Calculated properties

Formula, Symmetry, Functional, Remark, net magnetic moment μ [Bohr magnetons per atom]
SrZrF6, Pmn21, DFT-r2SCAN, -, 0.00
Sc2ZrSe4S, C2/m, r²SCAN+rVV10, -, 0.00
CoB, Pm-3m, DFT-PBE, -, 0.00
SrBe2P2, I4/mmm, HSEsol, -, 0.00
Sc4HgF2, P-3m1, DFT-r2SCAN, -, 0.00
ZrNb3, P4/mmm, DFT-r2SCAN, -, 0.00
LiMnWCl6, P312, DFT-r2SCAN, the magnetic order is undecided, 0.00
CsMoF4, P4/mmm, DFT-r2SCAN, -, 0.00
Sc2GeF8, Cc, r²SCAN+rVV10, -, 0.00
Ca2Hg3Tl3, Im-3m, DFT-r2SCAN, -, 0.00
YTl2, I4_1/amd, DFT-r2SCAN, -, 0.00
FeTiO3 (ferrous titanate), P-31c, r²SCAN+U, the magnetic order is undecided, 0.00
Ta3Ni3BP2, P-62m, DFT-r2SCAN, -, 0.00
Fe(OH)Br, C2/m, r²SCAN+rVV10, -, 0.00
Mg5Pb, R-3m, DFT-r2SCAN, -, 0.00
Y2Co15Cu2, C2, DFT-r2SCAN, -, 1.32
Cs2AuP, Cmcm, DFT-r2SCAN, -, 0.00
sulvanite Cu3VS4, P-43m, r²SCAN+rVV10, -, 0.00
LuTiNi2H6, Amm2, DFT-r2SCAN, -, 0.00
YTc2, P6_3/mmc, DFT-r2SCAN, -, 0.00
VTcBr6, R-3, r²SCAN+U+rVV10, -, 0.00
La4BiO4I, Cmmm, DFT-PBE, -, 0.00
LaY2Ir7B2, R-3m, DFT-r2SCAN, -, 0.00
Ba2ScVO6, Fm-3m, r²SCAN+rVV10, -, 0.00